Calculated properties

Compound	Space group	Case	Functional	Remark	Calculated VBM–CBM gap [eV]	experiment
rhombohedral Al2As2Ca	R-3m, #166	-	GW (G₀W₀@r2SCAN)	-	1.07	-
monoclinic LaLuNb2O8	Cm, #8	+1% equibiaxial strain in (001)	HISS	-	4.99	-
orthorhombic MoO5W	Amm2, #38	-	DFT-HSE06	-	0.00	-
BaSr2NbSn2O9	P3m1	-	DFT-PBEsol	doubtful: a missing or small moment may come from starting with too little spin, or none	0.00	-
trigonal MoP4Re2Ta	P3m1, #156	-	DFT-r2SCAN	-	0.00	-
monoclinic Br2ClSi	C2/m, #12	P = 0.5 GPa	DD-r2SCANH	-	7.14	-
rhombohedral Al3Ga3InP7	R3m, #160	-	HSEsol	-	1.66	-
rhombohedral CuS3Sn	R-3, #148	[0001] axis strained uniaxially by -2.25%	rVV10	-	0.00	-
monoclinic Ga3InTe10	Cm, #8	-	HSE06+D3(BJ)	-	1.18	-
rhombohedral AuC4N4Na3	R3c, #161	-	evGW@r2SCAN	-	7.82	-
LaPt2Zn3	P6/mmm	on the lattice of SrPt2Zn3	DFT-HSE06	-	0.00	-
NbB3	R-3m	on the lattice of MoB3	DFT-HSE06	-	0.00	-
monoclinic Al2Cu3GaS6	C2/m, #12	-	DFT-r2SCAN	-	1.35	-
Sn2Sb2Te5	P-3m1	-	mBEEF	-	0.33	-
Ba2AlGeP	P21/m	-	LAK	doubtful: the gap is so narrow that the bands may be crossed or inverted	0.13	-
tetragonal Ni4Sb4Ti2Zr	I-42m, #121	+1.5% shear deformation between [100] and [001]	DFT-r2SCAN	-	0.81	-
beta-LiAl	Fd-3m	-	DFT (LDA)	-	0.00	band gap = 0 eV (NaTl type, metallic, no gap)
rhombohedral AlAs4In3	R3m, #160	-	GW (G₀W₀@r2SCAN)	-	0.87	-
monoclinic Ag4ScY	C2/m, #12	+1.5% equibiaxial strain in (010)	DFT-HSE06	-	0.00	-
cubic H6Rb2Si	Fm-3m, #225	-	HISS+SOC	-	3.64	-
monoclinic Pb3S2Se	C2/c, #15	-	r2SCANh	-	1.05	-
orthorhombic GaIn3N3Sb	Pmm2, #25	-	mTASK	-	0.00	-
orthorhombic Au4BrClK5Rb	Imm2, #44	-	r2SCAN+D4	-	0.67	-
orthorhombic MgO2Zn	C222, #21	-	DFT-HSE06	-	3.73	Mg0.5Zn0.5O (alloy): band gap = 4.5 eV (film, metastable solid solution)
rhombohedral NbO6ScSr2	R-3, #148	-	LC-ωPBE	-	10.13	-
trigonal Cl6GeRbSc	P312, #149	-0.75% equibiaxial strain in (10-10)	DFT-HSE06	-	4.44	-
tetragonal MoNTa	P4/nmm, #129	-	DFT-PBEsol	-	0.00	-
monoclinic Al3As3GaP	Cm, #8	-1.5% equibiaxial strain in (010)	DFT-HSE06	-	1.95	-
rhombohedral As2HfZn	R-3m, #166	-	DFT-HSE06	-	0.00	-
CaGeO3 perovskite	Pnma	-2.25% biaxial strain in the (100) plane	evGW0@PBEsol	-	4.80	-
Zr3Co	Cmcm	+1.5% shear strain between [010] and [001]	DFT-HSE06	-	0.00	-
rhombohedral Ga6Si5	R-3c, #167	fixed Al6Si5 cell	r2SCAN+D3(BJ)-ATM	-	0.44	-